BaPdAlGa [R3m], on the lattice of BaPdZnGa | hybrid DFT (HSE06) | computed bandgap: 0.00 eV
DyIrSi3 [I4mm], +2% uniaxial strain along [100] | DFT (r2SCAN) (remark: doubtful: the cells may be in different spin or electronic states, so their differences needn't come from the stated change) | average volume per atom: 17.3 Å3/atom
KAgPo [P4/nmm] | hybrid DFT (HSE06) | computed bandgap: 0.76 eV
SrAl2Se4 [P4/nbm] | DFT (PBEsol) | E_form: -1.25 eV per atom
LaYCu2 [Fm-3m] | DFT (r2SCAN) | average volume per atom: 22.6 Å3/atom
MgZrPdGa [F-43m] | DFT (PBEsol) | E_form: -0.58 eV per atom
L12 Ni3Si | r2SCAN-L | average volume per atom: 10.6 Å3/atom
Hg3S2Te [R3m] | Stillinger-Weber (force field) (remark: without LO-TO splitting) | ω_max(Γ): 338 cm-1
WFe3 [Pm-3m] | rev-vdW-DF2 | E_form: 0.00 eV per atom
HfSn3S3Se5 [P3m1], +0.5% uniaxial strain along [11-20] | SevenNet-0+D3(BJ) (machine-learned potential) | average volume per atom: 23.8 Å3/atom
CdAs2 [I4122], -0.8% uniaxial strain along [001] | PET-OMAD-S (machine-learned potential) | average volume per atom: 24.8 Å3/atom
InAl2N3 [Imm2] | hybrid DFT (HSE06) | computed bandgap: 2.92 eV